## α-Al₂O₃, Mg–H defect pair (Mg_Al–Hᵢ), most stable geometry for each charge state
DD-r²SCAN results
remark: not checked against measurements
relaxation volume (charge +2, Fermi level at the valence band top): 9.9 Å³
relaxation volume (charge +2, Fermi level at the conduction band bottom): 26.0 Å³

## 4H-SiC (P63mc), interstitial Ta, in its lowest form at each charge
DD-r²SCAN results
remark: not checked against measurements
relaxation volume (charge +2, Fermi level at the valence band top): 18.2 Å³
relaxation volume (charge +2, Fermi level at the conduction band bottom): 19.1 Å³
slope of the formation energy with tensile biaxial strain in the (001) plane (charge +2, Fermi level at the valence band top): -481 meV/%
slope of the formation energy with tensile strain under uniaxial stress along [100] (charge +2, Fermi level at the valence band top, minimum over orientations): -207 meV/%
slope of the formation energy with tensile strain under uniaxial stress along [100] (charge +2, Fermi level at the valence band top, maximum over orientations): -184 meV/%

## ferroelectric orthorhombic HfO₂, Ti–vacancy defect pair (Ti_Hf–V_Hf), minimum-energy geometry along the jump path
PBEsol results
remark: a rival form or path lies close; not checked against measurements
relaxation volume (charge -4, Fermi level at the valence band top): 7.8 Å³
relaxation volume (charge -4, Fermi level at the conduction band bottom): 0.4 Å³

## c-Si, substitutional Ta (Ta_Si), most stable geometry for each charge state
HSE06 results
relaxation volume (charge +1, Fermi level at the valence band top): 0.8 Å³
relaxation volume (charge +1, Fermi level at the conduction band bottom): -2.0 Å³
slope of the formation energy with tensile biaxial strain in the (001) plane (charge +1, Fermi level at the valence band top): -6 meV/%
slope of the formation energy with tensile strain under uniaxial stress along [110] (charge +1, Fermi level at the valence band top, minimum over orientations): -63 meV/%
slope of the formation energy with tensile strain under uniaxial stress along [110] (charge +1, Fermi level at the valence band top, maximum over orientations): 57 meV/%